compound, case, theory, remark, result
"methylated amorphous SiO₂ as a model for SiOCH, with 2.8 Si–CH₃ nm⁻² and 1.4 OH nm⁻²", "reaction CCTBA → Co2(CO)5(C6H10)* + CO (CCTBA = dicobalt hexacarbonyl tert-butylacetylene), 1.45 nm² cell", rev-vdW-DF2//r2SCAN+rVV10, not checked against measurements; one patch of a glass that a learned potential made; the slab may have a lower form, reaction energy between isolated reactants and isolated products 0.95 eV
amorphous HfO₂ with 6.7 OH/nm², "reaction O-H* + Hf(NMe2)4 → O-Hf(NMe2)3* + HNMe2 (Hf(NMe2)4 = tetrakis(dimethylamido)hafnium) at a full inhibitor layer of (3-aminopropyl)triethoxysilane (bound by APTES + H* → SiC7H18NO2* + C2H6O; 1.7 per nm²), 1.19 nm² cell, gas at 10 Pa", transition-state theory on HSE06-D3(BJ)//r2SCAN+rVV10, "not checked against measurements; from a constrained structure, not a true saddle; one patch of a glass that a learned potential made; the separated products may be too high; the true top may be higher; with estimated vibrations", "log10 of net reaction events per site per second at 150 °C, disregarding competing reactions -16.4; log10 of net reaction events per site per second at 250 °C, disregarding competing reactions -14.3; log10 of net reaction events per site per second at 350 °C, disregarding competing reactions -12.9"
Ru(0001) with a (2×2) overlayer of 0.25 ML O in hcp hollow sites, "reaction Ru(tmm)(CO)3 → Ru(tmm)(CO)2* + CO* (Ru(tmm)(CO)3 = tricarbonyl(trimethylenemethane)ruthenium) at a full inhibitor layer of aniline (bound by aniline → C6H6N* + ½ H2; 4.0 per nm²), less one molecule per cell,, 1.76 nm² cell, gas at 10 Pa", transition-state theory on optB88-vdW//r2SCAN+rVV10, "not checked against measurements; a higher saddle may lie on the way; from a constrained structure, not a true saddle; the product can fall back, so it assumes a further step that takes 1 s; the top may be a constrained point on the way into the layer; with estimated vibrations", "log10 of net reaction events per site per second at 150 °C, disregarding competing reactions -6.0; log10 of net reaction events per site per second at 250 °C, disregarding competing reactions -7.9; log10 of net reaction events per site per second at 350 °C, disregarding competing reactions -9.2"
bare W(110), "reaction HfCl4 → HfCl3* + Cl* at a full inhibitor layer of octylphosphonic acid (bound by OctPO3H2 → PC8H18O3* + ½ H2; 5.4 per nm²), 1.48 nm² cell", optB88-vdW//r2SCAN+rVV10, "not checked against measurements; includes a rearrangement of the surface; other bonds change too; the inhibitors move aside, over an unknown barrier", "reaction energy to the adsorbed products, relative to the separated reactants -0.12 eV"
pristine TiN(100), "tricarbonyl(trimethylenemethane)ruthenium adsorbed on a full inhibitor layer of p-toluidine (bound by toluidine → C7H8N* + ½ H2; 5.6 per nm²), less one molecule per cell,, 1.78 nm² cell, gas at 10 Pa", transition-state theory on optB88-vdW//r2SCAN+rVV10, not checked against measurements; its electronic state is in doubt; with estimated vibrations, "common logarithm of the fraction of sites occupied by the intact molecule at equilibrium at 250 °C, disregarding reactions -8.5"
Cu(111) (clean surface), "reaction [C8H17O3P]H* + RuO4 → [C8H17O3P]RuO3(OH)* at a full inhibitor layer of octylphosphonic acid (bound by OctPO3H2 → PC8H18O3* + ½ H2; 5.4 per nm²), less one molecule per cell,, 1.48 nm² cell", r2SCAN+rVV10, not checked against measurements; the reference layer relaxed to a lower form; the top may be a constrained point on the way into the layer, ETS relative to the separated reactants -0.30 eV